First-principles data

crystal & system & functional & remark & result \\
\hline
electron-impact ion-pair formation from gas-phase AgCl(N2) producing AgCl⁻ and N2⁺ & - & B2GP-PLYP-D3(BJ)//ωB97X-D3(BJ) & not checked against measurements & 0 K thermochemical threshold energy 14.61 eV \\
interstitial H in amorphous InGaZnO4 of low density (5.24 g/cm³) & mean over samples & r2SCAN meta-GGA & a learned potential made the glass; not checked against measurements; the RPA puts such levels lower in energy & level depth E_C − ε(+1/-1) with each charge at its own most stable site (charge -1 limited to the hydride form) -0.84 eV \\
gaseous bis(acetylacetonato)zinc (Zn(acac)2) & C atom (bonded to O and 2 C; one of 4 alike), single molecule in vacuum & r2SCAN ΔSCF on r2SCAN+rVV10 geometries & its lab check passed, but lacked some of these elements & C 1s core-electron binding energy (CEBE) relative to vacuum after calibration to a single measured line 292.45 eV; C 1s chemical shift referenced to the carbon atom bonded to 4 H in the free CH4 molecule 1.61 eV; initial-state contribution to the carbon 1s chemical shift from carbon with 4 bonded hydrogen neighbours in CH4 vapour 2.95 eV; C 1s final-state shift (screening part only) vs. C bonded to 4 H in CH4(g) -1.34 eV \\
niobium tin carbide MAX phase & DFT-r2SCAN optimised crystal structure & LAK & - & resistivity–mean free path product for transport along a, constant-λ approximation 9.93 ×10⁻¹⁶ Ω m²; ρ₀λ product along c (constant mean free path approximation) 18.6 ×10⁻¹⁶ Ω m²; ρλ product (constant mean free path, from the direction-averaged conductivity) 11.8 ×10⁻¹⁶ Ω m² \\
AlN(0001), with NH2 on three in four of the top Al atoms and NH3 on the rest, carrying the product of Mo(CO)6 → Mo(CO)5* + CO & reaction Mo(CO)5* + H2 → Mo(CO)5(H2) (which leaves the surface), 1.00 nm² surface unit cell & r2SCAN+rVV10 & the polar slab has an unscreened field & Bader partial charge on the reacting N atom in the transition-state structure -1.53 e; Bader partial charge on the reacting Mo atom in the transition-state structure 1.38 e \\
initially clean Cu(100) after adsorption of 11.8 I atoms per nm² & surface unit cell of 1.01 nm² & r2SCAN+rVV10 & a rebuilt layer, which a real surface needn't reach; from a provisional projection & mean Cu–Cu back-bond ICOHP before modification (intact bonds, lifted surface Cu bonded to 3 added I) -1.09 eV; modified-surface mean ICOHP for the intact backbonds to Cu at a lifted surface Cu atom that binds 3 of the introduced I atoms -0.78 eV \\
gas-phase electron-impact dissociative ionization PbOCl + e⁻ → Cl⁺ + PbO + 2e⁻ & - & ωB97M-V//ωB97X-D3(BJ) & not checked against measurements; unsure, as CCSD(T) disagrees & 0 K thermochemical threshold energy 15.04 eV \\
gas-phase dissociative ionization e⁻ + OEt → C2H5 + O⁺ + 2 e⁻ & parent molecule: ethoxyl radical & B2GP-PLYP-D3(BJ)//ωB97X-D3(BJ) & not checked against measurements; a structure keeps a stray imaginary mode & 0 K thermochemical threshold energy 17.48 eV \\